First-principles data

## V<sub>2</sub>Co<sub>3</sub>Cu<sub>3</sub> (C2/m, #12), uniaxially strained by -3% along [001]
RPBE results
average DOS within approximately ±0.2 eV of the Fermi level: 0.634 states/eV per atom

## ZrTa<sub>2</sub> (I4/mmm, #139)
PBE results
average DOS within approximately ±0.2 eV of the Fermi level: 1.275 states/eV per atom

## GaAlNAs (P3m1)
vdW-DF-cx results
average DOS within approximately ±0.2 eV of the Fermi level: 0.136 states/eV per atom

## hexagonal MoP, uniaxially strained by -2% along [11-20]
PBE results
average DOS within approximately ±0.2 eV of the Fermi level: 0.370 states/eV per atom
mean carrier speed at the Fermi energy: 6.445 10⁵ m/s
elastic strain energy: 5.178 meV/atom
σ (uniaxial, tension positive): -5.742 GPa

## PdAg<sub>3</sub>Cu<sub>2</sub>Sn<sub>2</sub> (Pm, #6)
vdW-DF-cx results
average DOS within approximately ±0.2 eV of the Fermi level: 0.306 states/eV per atom

## RuCoSi<sub>4</sub> (P4/mmm, #123), at a pressure of 8 GPa
PBE results
average DOS within approximately ±0.2 eV of the Fermi level: 0.392 states/eV per atom

## rutile WO<sub>2</sub> (P4<sub>2</sub>/mnm, #136)
PBE results
average DOS within approximately ±0.2 eV of the Fermi level: 0.268 states/eV per atom

## ordered Hf<sub>0.5</sub>Zr<sub>0.5</sub>Si<sub>0.75</sub>Ge<sub>0.25</sub> (Pm, #6), (001) biaxial strain, ε<sub>∥</sub> = +2.4%, ε<sub>⊥</sub> = 0
SCAN results
average DOS within approximately ±0.2 eV of the Fermi level: 0.264 states/eV per atom

## ordered Hg<sub>0.5</sub>Cd<sub>0.5</sub>BaO<sub>2</sub> (P4/mmm, #123), same cell size and shape as HgBa<sub>2</sub>CuO<sub>4</sub>
PBEsol results
average DOS within approximately ±0.2 eV of the Fermi level: 0.294 states/eV per atom

## TaN (P6<sub>3</sub>/mmc, #194), -4.5% isotropic strain within the (0001) plane
AM05 results
average DOS within approximately ±0.2 eV of the Fermi level: 0.177 states/eV per atom
mean carrier speed at the Fermi energy: 6.251 10⁵ m/s
elastic strain energy: 118.4 meV/atom
mean in-plane stress σ<sub>∥</sub> (positive = tensile): -43.64 GPa

## TaNbVC<sub>2</sub> (R3m, #160), uniaxially strained by +1.5% along [0001]
MS2 results
average DOS within approximately ±0.2 eV of the Fermi level: 0.387 states/eV per atom

## delta1-MoN
PBEsol results
average DOS within approximately ±0.2 eV of the Fermi level: 0.529 states/eV per atom
mean carrier speed at the Fermi energy: 6.443 10⁵ m/s

## PVSe<sub>4</sub> (P-6m2, #187)
LDA results
average DOS within approximately ±0.2 eV of the Fermi level: 0.684 states/eV per atom
maximum local spin moment: 0.000 Bohr magnetons

## Tl<sub>4</sub>As<sub>3</sub> (R-3m, #166)
MS2 results
average DOS within approximately ±0.2 eV of the Fermi level: 0.523 states/eV per atom

## TiNi austenite
PBE results
average DOS within approximately ±0.2 eV of the Fermi level: 1.422 states/eV per atom

## TiRu<sub>3</sub>Al<sub>6</sub> (Amm2, #38), +1% isotropic strain within the (010) plane
PBEsol results
average DOS within approximately ±0.2 eV of the Fermi level: 0.427 states/eV per atom
elastic strain energy: 2.710 meV/atom
mean in-plane stress σ<sub>∥</sub> (positive = tensile): 3.008 GPa